We ran r2SCAN on tetragonal AuMg$_{2}$Pt (P4/mmm, no. 123) and found that its field gradient Vzz (Au) is 5.07 ×10²¹ V/m², its field gradient's asymmetry (Au) is 0.27, its quadrupole coupling size (Au) is 67.0 MHz and its highest NQR line (Au) is 33.9 MHz.